[GGA-PBE] C11b molybdenum digermanide, +0.5% biaxial strain parallel to (001): out-of-plane strain ε_⊥ for the (001) orientation = -0.235 %
[GGA-PBE] δ′-dititanium nitride (No. 141), -0.75% biaxial strain parallel to (001): out-of-plane strain ε_⊥ for the (001) orientation = 0.445 %
[GGA-PBE] Fe8Co7Ni (P4/mmm), -0.5% biaxial strain in the (001) plane: out-of-plane strain ε_⊥ for the (001) orientation = 0.638 %
[GGA-PBEsol] Fe13Mn3 (No. 123), +1.5% biaxial strain parallel to (001): out-of-plane strain ε_⊥ for the (001) orientation = -1.535 %
[GGA-PBEsol] Hf2Ti2VN5 (No. 139), +2% biaxial strain parallel to (001): out-of-plane strain ε_⊥ for the (001) orientation = -0.779 %
[GGA-PBE] tetragonal lead titanate, +2% biaxial strain parallel to (001): out-of-plane strain ε_⊥ for the (001) orientation = -4.825 %
[GGA-PBE] HfZr3O8 (No. 115), +0.8% biaxial strain parallel to (001): out-of-plane strain ε_⊥ for the (001) orientation = -0.310 %
[GGA-PBEsol] Sr2MnFeO6 (No. 123), +1.5% biaxial strain parallel to (001): out-of-plane strain ε_⊥ for the (001) orientation = -1.006 %
[GGA-PBEsol] NiCu2Zn (P4/mmm), -0.8% biaxial strain in the (001) plane: out-of-plane strain ε_⊥ for the (001) orientation = 0.938 %
[GGA-PBEsol] ScBa2BiO6 (No. 123), +4.5% biaxial strain parallel to (001): out-of-plane strain ε_⊥ for the (001) orientation = -2.062 %
[GGA-PBE] TiNb3Ru4 (No. 123), -3.6% biaxial strain parallel to (001): out-of-plane strain ε_⊥ for the (001) orientation = 7.094 %
[GGA-PBE] TiVO4 (No. 119), +3.6% biaxial strain parallel to (001): out-of-plane strain ε_⊥ for the (001) orientation = -4.635 %